Crystal & Symmetry & Method & Extinction coefficient κ of the film at a wavelength of 365 nm & Thin-film refractive index (n) at λ = 365 nm \\
\hline
stannite-type Cu$_2$CdGeTe$_4$ & - & r²SCAN+rVV10 with the gap of HSE06, with independent particles & 1.39 & 3.28 \\
aluminum nitride (AlN) & Fm-3m, #225 & r²SCAN with the gap of HSE06, with independent particles & 0.00 & 2.19 \\
Cu2Nb2O7 & C2/c & r²SCAN+U with the gap of HSE06, with independent particles & 0.02 & 2.32 \\
CaGe & Cmcm, #63 & r²SCAN, with independent particles & 2.47 & 2.93 \\
MgZr$_2$ & R-3m, #166 & r²SCAN, with independent particles & 3.26 & 1.89 \\
SrNiTeO$_6$ & P312, #149 & r²SCAN+rVV10 with the gap of HSE06, with independent particles & 0.14 & 2.75 \\
CaV$_2$O$_5$ & Pmmn, #59 & r²SCAN with the gap of HSE06, with independent particles & 0.07 & 2.24 \\
ZnSc2O4 & Fd-3m & r²SCAN with the gap of HSE06, with independent particles & 0.00 & 2.06 \\
Bi$_2$ZnO$_5$ & Pbca, #61 & r²SCAN with the gap of HSE06, with independent particles & 0.75 & 2.41 \\
AcB$_6$ & Pm-3m, #221 & r²SCAN, with independent particles & 0.80 & 3.03 \\
Magnéli phase V$_5$O$_9$ & - & r²SCAN+U, with independent particles & 0.51 & 2.65 \\
PdSiS3 & C2/m & r²SCAN with the gap of HSE06, with independent particles & 0.25 & 3.14 \\
lithium metasilicate (Li$_2$SiO$_3$) & Cmc2$_1$, #36 & r²SCAN with the gap of HSE06, with independent particles & 0.00 & 1.61 \\
rock-salt lanthanum monoselenide & - & r²SCAN, with independent particles & 0.33 & 1.82 \\
Hf$_4$GaN$_2$ & P6$_3$/mmc, #194 & r²SCAN, with independent particles & 2.42 & 2.31 \\
RbPbAsO$_4$ & P2$_1$/m, #11 & r²SCAN+rVV10 with the gap of HSE06, with independent particles & 0.00 & 2.02 \\
Na$_2$Ga$_2$Ge & Cmcm, #63 & r²SCAN, with independent particles & 2.42 & 2.20 \\
Mn2Pt5Ga & Cmmm & r²SCAN, with independent particles & 2.93 & 2.27 \\
Sc$_3$As$_2$S & C2/m, #12 & r²SCAN+rVV10, with independent particles & 1.76 & 2.84 \\
MnGe$_2$Te$_4$ & R-3m, #166 & r²SCAN, with independent particles & 2.49 & 3.05 \\
Ca$_2$Pt$_6$As$_3$ & P-62m, #189 & r²SCAN, with independent particles & 2.43 & 2.00 \\
Pd$_{16}$B$_3$ & C2/c, #15 & r²SCAN, with independent particles & 2.42 & 1.77 \\
MnCo$_8$ & I4/mmm, #139 & r²SCAN, with independent particles & 3.29 & 2.16 \\
CuAuSe$_3$ & C2/c, #15 & r²SCAN, with independent particles & 1.27 & 2.55 \\
TiTa4W3 & R3m & r²SCAN, with independent particles & 2.64 & 3.06 \\
HfIn4C4 & P-3m1 & r²SCAN, with independent particles & 1.84 & 3.46 \\
Sc$_5$Zr$_3$N$_8$ & R-3m, #166 & r²SCAN, with independent particles & 0.66 & 2.56 \\
Pd$_9$Te$_4$ & P2$_1$/c, #14 & r²SCAN, with independent particles & 2.23 & 2.15 \\
CaGa$_2$ & P6$_3$/mmc, #194 & r²SCAN, with independent particles & 3.33 & 2.04 \\
Ru$_2$Ir & Cmcm, #63 & r²SCAN, with independent particles & 4.99 & 2.81 \\
Ca$_3$Ni$_2$O$_6$ & I4/mmm, #139 & r²SCAN, with independent particles & 0.69 & 1.81 \\
CaRu2IrB2 & Cmmm & r²SCAN, with independent particles & 2.16 & 2.83 \\